Simulation summary

According to hybrid DFT (HSE06), the Mg(In)-Al(In) complex in bixbyite indium sesquioxide [Ia3̄] (charge 0, spin 1/2, on the In site with 6 O at a mean 2.18 Å and the In site with 6 O at a mean 2.19 Å, about C1 symmetry, nucleus: In with 6 O at 2.10 to 2.28 Å, 4.67 Å from the atom with the most spin) (remark: a lower, rearranged state exists; the isotropic part lacks core polarization) has a ¹¹⁵In isotropic hyperfine constant of -52.2 MHz and an axial hyperfine parameter b for indium-115 (with A∥ = a + 2b) of 3.27 MHz.

According to hybrid DFT (HSE06), the P(In)-C(P) complex in indium monophosphide (charge 0, spin 1/2, about Cs symmetry, nucleus: In with 4 P at 2.56 to 2.57 Å, 6.57 Å from the atom with the most spin) (remark: the isotropic part lacks core polarization) has a ¹¹⁵In isotropic hyperfine constant of 84.9 MHz and an axial hyperfine parameter b for indium-115 (with A∥ = a + 2b) of 3.11 MHz.

According to DD-PBE0 on HSE06 geometries, a W(Ga) center in indium gallium zinc oxide [P2/m] (Ga and Zn ordered in rows, charge +1, spin 1, about Cs symmetry, nucleus: In with 6 O at 2.14 to 2.23 Å, 3.69 Å from the atom with the most spin, mean of 2 alike) (remark: the isotropic part lacks core polarization) has a ¹¹⁵In isotropic hyperfine constant of 75.2 MHz and an axial hyperfine parameter b for indium-115 (with A∥ = a + 2b) of 1.99 MHz.